| crystal | symmetry | functional | net magnetic moment [μB per atom] |
|---|---|---|---|
| orthorhombic MnAu5 | Cmmm, No. 65 | BEEF-vdW | 0.72 |